DFT (PBE) predicts that TaNiSi (F4̄3m) has a density of states within about 0.2 eV of the Fermi level of 0.738 states/eV per atom and a mean Fermi velocity of 3.778 10⁵ m/s. PW91 predicts that SnCd₂Se₃ (I4/mmm) (+1.2% biaxial strain in the (100) plane) has a density of states within about 0.2 eV of the Fermi level of 0.171 states/eV per atom. DFT (PBEsol) gives Ca2Hg3Ge (R-3m) (+1% uniaxial strain along [11-20]) a density of states within about 0.2 eV of the Fermi level of 0.456 states/eV per atom, an energy relative to the unstrained cell of 0.850 meV/atom and a uniaxial stress, positive in tension of 0.985 GPa. LAK predicts that AgCuSn2 (Pmm2) has a density of states within about 0.2 eV of the Fermi level of 0.333 states/eV per atom and a mean Fermi velocity of 9.677 10⁵ m/s. MS2 predicts that Ta₃Nb₅ (Pmmm) (on the lattice of Ta3Mo5) has a density of states within about 0.2 eV of the Fermi level of 1.287 states/eV per atom. WC gives Mg₂AuIn (Pmm2) (+2% biaxial strain in the (010) plane) a density of states within about 0.2 eV of the Fermi level of 0.337 states/eV per atom and a mean Fermi velocity of 10.14 10⁵ m/s. DFT (PBE) predicts that Bi₂RuFeO₆ (R3) (+0.8% biaxial strain in the (0001) plane) has a density of states within about 0.2 eV of the Fermi level of 0.735 states/eV per atom, a spin polarisation near the Fermi level of 26.80 %, a largest spin moment on one atom of 3.683 μB, an energy relative to the unstrained cell of 1.133 meV/atom and a mean in-plane stress, positive in tension of 1.764 GPa. PBE+D3(BJ) predicts that Au₂CdSiSe₄ (I4̄) (remark: doubtful) has a density of states within about 0.2 eV of the Fermi level of 0.019 states/eV per atom. DFT (PBE) predicts that a sheet of FeCrO4 (-3% uniaxial strain in its plane, at right angles to a shortest lattice vector) has a density of states within about 0.2 eV of the Fermi level of 0.916 states/eV per atom, a spin polarisation near the Fermi level of -10.68 %, a largest spin moment on one atom of 2.068 μB, an energy relative to the unstrained cell of 5.616 meV/atom and a uniaxial stress, positive in tension of -3.082 N/m. DFT (PBE) predicts that a sheet of TiSTe (remark: doubtful) has a density of states within about 0.2 eV of the Fermi level of 0.398 states/eV per atom. DFT (PBEsol) gives RhAuGe2 (Pmn21) a density of states within about 0.2 eV of the Fermi level of 0.287 states/eV per atom. DFT-LDA predicts that VZrTi₂N₄ (C2/m) has a density of states within about 0.2 eV of the Fermi level of 0.458 states/eV per atom, a spin polarisation near the Fermi level of -3.45 % and a largest spin moment on one atom of 0.666 μB. rev-vdW-DF2 gives NbWS4 (Cm) a density of states within about 0.2 eV of the Fermi level of 0.458 states/eV per atom. r2SCAN meta-GGA predicts that gamma-TiCu (P4/nmm) has a density of states within about 0.2 eV of the Fermi level of 0.572 states/eV per atom and a mean Fermi velocity of 3.804 10⁵ m/s. MS2 predicts that HfZrCN (P2/m) (-1% uniaxial strain along [001]) has a density of states within about 0.2 eV of the Fermi level of 0.241 states/eV per atom. DFT (PBE) predicts that Ag (Im-3m) has a density of states within about 0.2 eV of the Fermi level of 0.290 states/eV per atom, a mean Fermi velocity of 13.62 10⁵ m/s, an elastic constant C11 of 81.96 GPa, an elastic constant C12 of 90.30 GPa and an elastic constant C44 of 52.80 GPa.